DFT results

Crystal	Space group	Functional	CIELAB lightness L*	CIELAB red-green coordinate a*	b* value	CIELAB chroma C*
tetragonal Cu₃Ge₄La₂Zn	P-4m2, #115	r2SCAN	77	-1	0.00	1
Ta3Mn4Al	P4/mmm	r2SCAN	79	1	2	2
monoclinic Bi₂Rh	C2/m, #12	r2SCAN+rVV10	80	1	3	3
monoclinic Ir₂Rh₃	P2₁/m, #11	r2SCAN	92	-1	2	2
monoclinic Ag₃AuSr₂	Cm, #8	r2SCAN	83	-3	1	3
trigonal Al₂Au₄Ti₃	P-3m1, #164	r2SCAN	76	3	2	3
Y4GeSb2As	P2/m	r2SCAN+rVV10	63	2	4	4
monoclinic Ag₃F	P2₁/m, #11	r2SCAN	80	-2	32	32